{"formula": "tetragonal InCuSiS4 (100)", "sg": "#82", "case": "outermost layer a half-occupied layer of S, subsurface S", "xc": "DFT-r2SCAN", "outward shift δz of outer S atoms with respect to mid-slab [Å]": 0.01}
{"formula": "TlF", "sg": "Pbcm", "case": "(100) surface, ending in Tl over F", "xc": "r2SCAN+rVV10", "outward shift δz of outer Tl atoms with respect to mid-slab [Å]": 0.02}
{"formula": "B2 HgLi (111)", "case": "outermost layer Hg, subsurface Li", "xc": "DFT-r2SCAN", "work function [eV]": 3.8}
{"formula": "rhombohedral Pd3Se2", "sg": "#155", "xc": "DFT-r2SCAN", "formation energy [eV per atom]": -0.3}
{"formula": "orthorhombic strontium diazide (001)", "sg": "#70", "case": "outermost layer a half-occupied layer of N, subsurface Sr", "xc": "DFT-r2SCAN", "outward shift δz of outer N atoms with respect to mid-slab [Å]": 0.05}
{"formula": "Co2TiGa", "sg": "Fm-3m", "case": "(111) surface, ending in Co over Ga", "xc": "DFT-r2SCAN", "work function [eV]": 3.8}
{"formula": "BaZrO3", "sg": "I4/mcm", "case": "O vacancy, site 4a at 0 0 0.25", "xc": "DFT-HSE06", "remark": "further charges may be stable", "double donor level (+2/+1) above E_v [eV]": 3.39, "double donor level (+2/+1) below E_c [eV]": 1.31, "donor level (+1/0) above E_v [eV]": 4.19, "donor level (+1/0) below E_c [eV]": 0.51}
{"formula": "MgZr5N6", "sg": "C2/m", "case": "dilute Ba solute", "xc": "DFT-r2SCAN", "remark": "it replaces Mg", "enthalpy of dissolution per solute atom at saturation [eV]": 3.79, "solute misfit volume [Å³ per solute atom]": 18.3}
{"formula": "Ga2Hf5N3", "sg": "R-3m", "case": "(0001) surface, ending in Hf over N and, on the other side, ending in Ga over Hf and N", "xc": "DFT-r2SCAN", "surface energy γ̄ (mean of top and bottom surfaces) [J m-2]": 2.44, "isotropic part of the mean tensile surface stress [N/m]": 2.4}
{"formula": "triclinic RuBiO5 (001)", "sg": "#1", "case": "outermost layer O, subsurface 2 O, from the bulk band edges", "xc": "DFT-HSE06", "ionisation energy [eV]": 7.9}
{"formula": "alpha-gallium(III) nitride", "case": "(C_N + In_Ga) complex", "xc": "DFT-r2SCAN", "binding energy ((C_N-In_Ga)^{×} from C_N^{×} + In_Ga^{×}, energy released on pairing) [eV]": 0.13, "binding energy ((C_N-In_Ga)′ from C_N′ + In_Ga^{×}, energy released on pairing) [eV]": -0.07}
{"formula": "orthorhombic dithorium oxide phosphate", "sg": "#64", "case": "Cl_O, Wyck. 4a, frac. coords. 0 0 0", "xc": "DFT-HSE06", "donor level (+1/0) above E_v [eV]": 5.45, "donor level (+1/0) below E_c [eV]": 1.50, "acceptor level (0/-1) above E_v [eV]": 6.46, "acceptor level (0/-1) below E_c [eV]": 0.49}
{"formula": "2H-MoSe2", "sg": "P63/mmc", "case": "Mo on Se's site", "xc": "r2SCAN+rVV10 with HSE06 band edges", "remark": "The perfect crystal gains by a distortion that a defect or a carrier set off in another calculation, so it is probably unstable at 0 K, and these numbers are for the undistorted form", "unpaired electron count at charge +1": 1, "unpaired electron count at charge 0": 2, "unpaired electron count at charge -1": 3}
{"formula": "double perovskite strontium magnesium molybdenum oxide", "sg": "#87", "case": "V_Sr", "xc": "DFT-HSE06", "double donor level (+2/+1) above E_v [eV]": 1.00, "double donor level (+2/+1) below E_c [eV]": 2.54}
{"formula": "rock-salt ZrC", "sg": "Fm-3m", "case": "(110) surface, ending in ZrC over ZrC", "xc": "DFT-r2SCAN", "work function [eV]": 3.4, "experimental value": "ZrC (Fm-3m): work function 3.8 eV"}
{"formula": "orthorhombic SnIn2O5", "sg": "#63", "case": "In_Sn", "xc": "r2SCAN with HSE06 band edges", "FWHM at 300 K of the luminescence from electron capture by a centre of charge 0 [eV]": 0.60}